[transition-state theory on rev-vdW-DF2//r2SCAN+rVV10] amorphous SiO2 with 4.1 OH per nm², carrying the product of O-H* + Mo(C6H6)2 → O-Mo(C6H6)(C6H6·H)*, reaction Mo(C6H6)(C6H6·H)* + H2 → MoH(C6H6)* + C6H6·H2, in-plane cell area 1.45 nm², pressure of the gas 10 Pa (remark: not checked against measurements; a lower path may exist; one patch of a glass that a learned potential made; the precursor's own reaction is doubtful; the saddle covers only part of the step; the slab has a lower form): common logarithm of the net per-site reaction rate in s⁻¹ at 150 °C, competition from other reactions ignored = -12.7, common logarithm of the net per-site reaction rate in s⁻¹ at 250 °C, competition from other reactions ignored = -8.8, common logarithm of the net per-site reaction rate in s⁻¹ at 350 °C, competition from other reactions ignored = -6.2, common logarithm of the net per-site reaction rate in s⁻¹ at 450 °C, competition from other reactions ignored = -4.4